DFT results

compound; space group; system; method; remark; result
MnHg2S3; I-4m2; Tl substituting for Hg, 1 in 8; PBE+U; doubtful; "net spin moment of the cell 0.036 μB; largest spin moment on one atom 4.427 μB"
rhombohedral Cd2GeSiO6; R3; Si-site Bi (Bi_Si), on 1 of 4 sublattice sites; r2SCAN; -; "net spin moment of the cell 0.926 μB; largest spin moment on one atom 0.136 μB"
cubic magnesium silver chloride MgAg6Cl8; Fm-3m; neutral missing Cl atom (v_Cl) (6-fold site), periodic cell with 30 atoms; PBEsol; doubtful; "net spin moment of the cell 0.162 μB; largest spin moment on one atom 0.022 μB"
monoclinic SiO2; C2; O-site N (N_O) (site 3 of 5), on 1 of 16 sublattice sites; PBEsol; -; "net spin moment of the cell 1 μB; largest spin moment on one atom 0.537 μB"
rhombohedral ordered Zn0.5Cd0.5Se; R3m; neutral missing Zn atom (v_Zn), periodic cell with 28 atoms; PBE; doubtful; net spin moment of the cell 0.001 μB
trigonal Mg6S5Se; P3m1; Se-site As (As_Se), on 1 of 4 sublattice sites; LDA; doubtful: the moment doesn't fit the electron count, so bands are partly filled on this k-mesh; "net spin moment of the cell 0.778 μB; largest spin moment on one atom 0.238 μB"
cubic HfSiO4; F-43m; Si-site Ga (Ga_Si), on 1 of 4 sublattice sites; PBEsol; -; "net spin moment of the cell 1 μB; largest spin moment on one atom 0.094 μB"
orthorhombic ordered W0.25Mo0.75Te2; Pmm2; neutral missing Mo atom (v_Mo) (site 2 of 3), periodic cell with 24 atoms; optB88-vdW; doubtful; "net spin moment of the cell 0.350 μB; largest spin moment on one atom 0.088 μB"
trigonal indium gallium aluminum nitride InGa2Al3N6; P3m1; neutral missing Ga atom (v_Ga) (site 1 of 2), periodic cell with 36 atoms; PBE; doubtful: the moment doesn't fit the electron count, so bands are partly filled on this k-mesh; "net spin moment of the cell 2.039 μB; largest spin moment on one atom 0.686 μB"
B-Ta2O5; C2/c; O-site N (N_O) (site 2 of 3), 10% N doping; PBEsol; -; "net spin moment of the cell 1 μB; largest spin moment on one atom 0.449 μB"
monoclinic ordered Ge0.5Si2.5N4; Pm; neutral missing N atom (v_N) (site 6 of 8), periodic cell with 28 atoms; RPBE; doubtful; "net spin moment of the cell 0.499 μB; largest spin moment on one atom 0.112 μB"
triclinic gallium aluminum oxide GaAlO3; P1; neutral missing Ga atom (v_Ga) (6-fold site), periodic cell with 30 atoms; r²SCAN+D4; -; "net spin moment of the cell 3 μB; largest spin moment on one atom 0.535 μB"